First-principles data

Crystal & Space group & measured & Theory & Result \\
\hline
monoclinic K₃GaO₃ & C2/m & - & HSE & calculated min. direct gap 4.33 eV; calculated E_gap with SO coupling 4.33 eV \\
cubic zinc(II) sulfide & - & - & PBEsol, with HSE06's band energies & relative contribution of acoustic phonons to the resistivity for conduction electrons, to the nearest 5 per cent 0.00 %; momentum relaxation time τm of electrons 53 fs; μn from full matrix elements, maximum over axes 440 cm² V⁻¹ s⁻¹; absolute value of the Seebeck coefficient S at n = 10¹⁸ cm⁻³ (n-type, same model) 240 μV K⁻¹; electron density-of-states effective mass (HSE06) 0.20 m0; acoustic-phonon contribution to the hole resistivity, to the nearest 5% 10 % \\
monoclinic Nd₆C₃F₂ & C2/m & - & HSE & density ρ 6.93 g/cm^3; energy above the lowest-energy combination of other phases 15 meV atom⁻¹ \\
AlN & F-43m & AlN (hexagonal, P63mc): thermal conductivity 285 W/(m K) & Slack's formula on r²SCAN's elastic constants & κL (Slack, 300 K) 120.2 W/m·K \\
orthorhombic RuSb & Pnma & - & G0W0@r²SCAN & hot-electron lifetime at 2 eV (G0W0) 6.3 fs; inelastic mean free path (IMFP) of 2 eV electrons from G₀W₀ 2.8 nm; inelastic mean free path (IMFP) of 5 eV electrons from G₀W₀ 1.2 nm; G0W0 quasiparticle lifetime of holes 2 eV below the Fermi level 2.5 fs; inelastic mean free path (IMFP) of 2 eV holes from G₀W₀ 0.6 nm \\
Zn2Sn2Sb3P & C2 & - & HSE & calculated min. direct gap 0.57 eV \\
orthorhombic Ba₂IrO₃ & Immm & - & r²SCAN & B0 109 GPa \\
NaSrLaF6 & P3 & - & a fit to the RPA's screening (on r²SCAN's bands) & screening parameter μ 1.46 Å⁻¹ \\